Computed values

Q: What does DFT-PBEsol give for Pt2IrNiSi4 (platinum iridium nickel silicide) (space group Pm, No. 6)?
A: The volume per atom is 14 Å3/atom.